DFT results

- Σ15 (5-12)[11-2] symmetric tilt grain boundary in fcc Ir: RPBE (remark: the same calculation in r2SCAN missed its lab check) grain boundary energy 1.696 J/m²
- a-Si3N4 with 4.3 NH2/nm² and 4.3 NH/nm², reaction NH2* + OctSH → C8H17S* + NH3 (OctSH = 1-octanethiol), 2.33 nm² surface unit cell, gas-phase pressure of 10 Pa: transition-state theory on HSE06-D3(BJ)//r2SCAN+rVV10 (remark: r2SCAN+rVV10 missed its lab check on sticking probabilities; its edge-sharing tetrahedra may be unusually reactive; one patch of a glass that a learned potential made; the slab has a lower form) log10 of the net rate per site in s⁻¹, ignoring competing reactions (150 °C) -3.8, log10 of the net rate per site in s⁻¹, ignoring competing reactions (250 °C) -3.7, log10 of the net rate per site in s⁻¹, ignoring competing reactions (350 °C) -3.6, log10 of the net rate per site in s⁻¹, ignoring competing reactions (450 °C) -3.6
- N_O in a-InGaZnO4, O position with first-shell Ga at 1.83, 1.85 Å and Zn at 1.96 Å in the undefected host, E_F at the CB minimum, (1/2)N2 and (1/2)O2 as energy references: DD-PBE0 (remark: a learned potential made the glass; not checked against measurements, and a related check on crystals missed; one site in one model) formation energy (charge +1) 6.35 eV, formation energy (charge -1) 3.64 eV
- clean W(110), MoOF4 adsorbed on a full inhibitor layer of acetylacetone (enol) (bound by Hacac → C5H7O2* + ½ H2; 2.7 per nm²), slab cell with a surface area of 1.48 nm²: r2SCAN+rVV10 (remark: not checked against measurements; the adsorbed precursor is ionized, so this holds only at about one per cell) molecular adsorption energy (negative if bound) -1.15 eV
- low quartz (SiO2), vacancy-Mg pair (VO–MgSi), charge +1, spin 1/2, about C1 symmetry, nucleus: O with 2 Si at 1.60 to 1.63 Å, 2.51 Å from the atom with the most spin: r2SCAN on HSE06 geometries (remark: HSE06, which gave the structure, may spread the hole too far; in a test radical the isotropic part was over 25% off the all-electron value) isotropic ¹⁷O hyperfine coupling a -5.68 MHz, axial ¹⁷O hyperfine coupling b (A∥ = a + 2b) -11.8 MHz
- hcp Ru(0001) / Al-terminated Cmmm Al2Ti(001) junction, from bottom to top, interface supercell of 15:4 surface cells, strain no more than 1.8%, close-packed rows 13° off those of the crystal before: PBEsol + Landauer transport (remark: the same calculation in r2SCAN missed its lab check on sharp joins of pure metals; an idealized interface) specific resistance 3.68 fΩ m², mean electron reflection probability (incident from the lower Ru) 88.9 %, mean electron reflection probability (incident from the upper Al2Ti) 47.7 %, Landauer conductance per area 0.1856 ×10¹⁵ S/m²
- isolated slab with 8 metal-atom layers built from bulk ferroelectric Pca21 ZrO2 in the (101) orientation, polar axis along c, 5 H2O adsorbed on each surface per 37 Å² cell: one-shot HSE06 on r2SCAN+rVV10 orbitals and geometries (remark: not checked against measurements; it may have no barrier to the lower form; some molecules are loosely bound and turn easily; sensitive to the arrangement of H; only metastable; the k-mesh can miss a band edge) ionisation energy (polarization's positive face) 4.71 eV, ionisation energy (polarization's negative face) 8.29 eV, electron affinity (polarization's positive face) 0.62 eV, electron affinity (polarization's negative face) 4.20 eV, calculated band gap (counting any surface states) 4.09 eV
- gas-phase reaction Si(CH3)3(N(CH3)2) + SiH(OSiH3)3 → SiH(CH3)3 + Si(OSiH3)3(N(CH3)2), second reactant: a molecular model of a hydride; surface modeled: silica: transition-state theory with Eckart tunneling on PBE0-D3(BJ)//ωB97X-D3(BJ) (remark: not checked against measurements) log10 of the rate constant in cm³ molecule⁻¹ s⁻¹ (100 °C, high-pressure limit) -31.0, log10 of the rate constant in cm³ molecule⁻¹ s⁻¹ (200 °C, high-pressure limit) -28.1, log10 of the rate constant in cm³ molecule⁻¹ s⁻¹ (300 °C, high-pressure limit) -26.2, log10 of the rate constant in cm³ molecule⁻¹ s⁻¹ (400 °C, high-pressure limit) -24.9
- the gas-phase dissociative ionization e⁻ + TaHF4 → TaF4 + H⁺ + 2 e⁻: ωB97M-V//ωB97X-D3(BJ) (remark: not checked against measurements) thermochemical threshold energy at 0 K 16.35 eV
- NH3/Ru(10-10), clean surface, not dissociated, surface concentration 1.09E14 cm-2: r2SCAN+rVV10 (remark: this method missed its lab check) adsorption energy (negative if bound) -1.40 eV
- amorphous In-Ga-Zn oxide (In:Ga:Zn = 2:1:1), In atom (bonded to 6 O; 3.58 Å from the defect) at interstitial H (charge -1; as H on metal; nearest metals Zn at 1.5 Å, Ga at 2.1 Å, In at 2.6 Å, In at 3.2 Å and Ga at 3.5 Å): HSE06 on r2SCAN geometries (remark: such values missed their lab check, which had only other elements; a learned potential made the glass; usually not the lowest form at this charge; the sign means little, as η is near 1) quadrupole coupling C_Q of ¹¹⁵In 221 MHz
- Si-C bond breaking in the Si(OH)3-C(SiH3)3 model cluster for SiC or SiCO (etch species: OH⁻, solvent: water), 3 extra explicit H2O, [etchant] = 1 M, associative pathway: B3LYP-D4/C-PCM (remark: this method missed its lab check) Gibbs energy rise at 25 °C (between the two points that set ωB97M-V's barrier) 87.3 kJ/mol